Computed values

According to DFT (r2SCAN), a Zn atom (neighbours O at 1.97, 2.09, 2.12 and 2.21 Å; H at 1.64 Å; nearest metal In at 2.79 Å; 1.64 Å from the defect) at interstitial H (charge -1; as H on metal; nearest metals Zn at 1.6 Å, In at 1.9 Å, Ga at 2.8 Å, In at 2.9 Å and Ga at 3.0 Å) in non-crystalline In–Ga–Zn oxide with [In]:[Ga]:[Zn] = 4:1:1 (remark: not checked against measurements; a learned potential made the glass; usually not the lowest form at this charge; includes a lasting rearrangement of the glass; without the cell's charged background, about 0.2 eV higher per unit of positive charge; with the core hole its sign may differ) has an initial-state chemical shift of the Zn 1s binding energy from its mean in the defect-free film of 0.60 eV and an initial-state Zn 1s core-level shift (CLS) from the same atom's binding energy in the pristine structure of 0.31 eV. According to DFT (r2SCAN), aluminum interstitial in amorphous HfAl2O5 (defect charge +3, energetically preferred site of each cell, arithmetic mean over cells) (remark: this method missed its lab check; a learned potential made the glass) has a nearest-neighbor distance of Al of 1.76 Å.